First-principles data

## α-Al₂O₃, La substituting for Al (La_Al), global-minimum configuration found for each charge state
HSE06 results
remark: the supercell may bias an open shell's anisotropy; not checked against measurements
change in formation energy per unit tensile biaxial strain in the (001) plane for charge state +1 with the Fermi level at the valence band maximum: -486 meV/%
strain sensitivity of the defect formation energy under [100] uniaxial tensile stress, signed minimum over orientations (q = +1, Fermi level at VBM): -201 meV/%
upper limit over orientations of the formation energy vs. tensile strain slope, uniaxial stress along [100], charge +1, Fermi energy at the valence band edge: -147 meV/%

## bixbyite In₂O₃ (Ia3̄), Ga–W defect pair (Ga_In–W_In), global-minimum configuration found for each charge state
HSE06 results
remark: not checked against measurements
lower bound over defect orientations of the formation energy change per unit tensile biaxial strain in the (001) plane, charge +3, Fermi level at VBM: 61 meV/%
maximum dE_f/dε over defect orientations for biaxial tensile strain in the (001) plane, q = +3, E_F at the VBM: 88 meV/%
strain sensitivity of the defect formation energy under [110] uniaxial tensile stress, signed minimum over orientations (q = +3, Fermi level at VBM): 14 meV/%
upper limit over orientations of the formation energy vs. tensile strain slope, uniaxial stress along [110], charge +3, Fermi energy at the valence band edge: 33 meV/%

## β-Ga2O3 (C2/m), Fe on Ga's site next to Si on Ga's site, in its lowest form at each charge
DD-r2SCAN results
remark: the supercell may bias an open shell's anisotropy; not checked against measurements
formation energy sensitivity to equibiaxial tensile strain in the (001) plane for the defect with charge 0, ∂E_form/∂ε: -37 meV/%
strain derivative of the defect formation energy under uniaxial tension along [100], charge state 0: -11 meV/%

## MgO (Fm3̄m), Li–N defect pair (Li_Mg–N_O), global-minimum configuration found for each charge state
r2SCAN results
remark: the supercell may bias an open shell's anisotropy; not checked against measurements
lower bound over defect orientations of the formation energy change per unit tensile biaxial strain in the (001) plane, charge +3, Fermi level at VBM: -239 meV/%
maximum dE_f/dε over defect orientations for biaxial tensile strain in the (001) plane, q = +3, E_F at the VBM: -218 meV/%
strain sensitivity of the defect formation energy under [110] uniaxial tensile stress, signed minimum over orientations (q = +3, Fermi level at VBM): -182 meV/%
upper limit over orientations of the formation energy vs. tensile strain slope, uniaxial stress along [110], charge +3, Fermi energy at the valence band edge: -45 meV/%

## α-quartz SiO₂, Sn–Zr defect pair (Sn_Si–Zr_Si), global-minimum configuration found for each charge state
HSE06 results
remark: the supercell may bias an open shell's anisotropy; not checked against measurements
change in formation energy per unit tensile biaxial strain in the (001) plane for charge state +1 with the Fermi level at the valence band maximum: -44 meV/%
strain sensitivity of the defect formation energy under [100] uniaxial tensile stress, signed minimum over orientations (q = +1, Fermi level at VBM): -55 meV/%
upper limit over orientations of the formation energy vs. tensile strain slope, uniaxial stress along [100], charge +1, Fermi energy at the valence band edge: 28 meV/%

## monoclinic HfO2 (P21/c), F on O's site next to Nb on Hf's site, in its lowest form at each charge
HSE06 results
remark: the supercell may bias an open shell's anisotropy; not checked against measurements
change in formation energy per unit tensile biaxial strain in the (001) plane for charge state +1 with the Fermi level at the valence band maximum: 38 meV/%
strain derivative of the defect formation energy under uniaxial tension along [100], charge state +1, Fermi level at the VBM: 28 meV/%

## ZrHfO₄ (Pc), F–Ti defect pair (F_O–Ti_Hf), ordered alloy, lowest-energy configuration for each charge state
HSE06 results
remark: the supercell may bias an open shell's anisotropy; not checked against measurements
change in formation energy per unit tensile biaxial strain in the (001) plane for charge state -1 with the Fermi level at the valence band maximum: -17 meV/%
strain derivative of the defect formation energy under uniaxial tension along [100], charge state -1, Fermi level at the VBM: 20 meV/%

## rutile SnO₂, N–Sb defect pair (N_O–Sb_Sn), global-minimum configuration found for each charge state
r2SCAN results
remark: the supercell may bias an open shell's anisotropy; not checked against measurements
change in formation energy per unit tensile biaxial strain in the (001) plane for charge state +1 with the Fermi level at the valence band maximum: 5 meV/%
strain derivative of the defect formation energy under uniaxial tension along [100], charge state +1, Fermi level at the VBM: 1 meV/%